According to r2SCAN, B6Nb4P2Sc (space group P-6m2) has a formation energy of -0.93 eV per atom. According to PBEsol, BGaSc3 (space group Pm-3m) has a volume of 19.1 Å³ per atom. According to r2SCAN, AgCaI3(10-14) surface (space group R-3) has a surface energy of 0.12 J/m². At the HSE06 level, lutetium phosphate (space group P6_222) shows a calculated least direct gap of 7.15 eV. When LuPO4 (I41/amd) is measured, the band gap is 8.27 eV (approximate). According to spin-polarised G0W0 from r²SCAN (with r²SCAN+U's spin-orbit coupling added), copper iron sulfide (space group I-42d) (start: r²SCAN) has a band gap by G0W0 from r2SCAN with spin-orbit coupling of 0.86 eV, a splitting of the conduction edge between the spins by G0W0 from r2SCAN with spin-orbit coupling of 0.00 eV and a margin from the conduction edge up to the lowest empty d level by G0W0 from r2SCAN with spin-orbit coupling of 0.00 eV. According to r²SCAN, of the electrons alone, at long wavelengths, Mg2B2O5 (space group P21/c) has a birefringence of 0.062 and a refractive index of 1.639. Measurements on it find a refractive index of 1.639 (suanite, at 589 nm, biaxial crystal). According to r²SCAN+rVV10, LuCuCdZnTe4 (space group R3m) has a net magnetic moment of 0.00 μB per atom. At the r²SCAN+U level, Er2Mo2O7 (space group P1) shows a shear modulus of 81 GPa and a Young's modulus of 208 GPa. According to r²SCAN+rVV10, As3Co4Sb9(11-20) surface (space group R3) (no spin) (remark: may be polar) has a surface energy of 1.20 J/m². At the r2SCAN level, Ga2GeN4Zn (space group I-4) shows an electronic permittivity by r2SCAN of 5.60. According to HSE06 with spin-orbit coupling where it matters, at 300 K, Ba3MgCd5As6 (space group P31m) has a density-of-states mass of the holes in HSE06 of 0.30 mₑ and a density-of-states mass of the electrons in HSE06 of 0.13 mₑ. At the r2SCAN level, Ti6Os5Cd (space group P4/mmm) (remark: the magnetic order is undecided) shows a net magnetic moment of 0.00 μB per atom.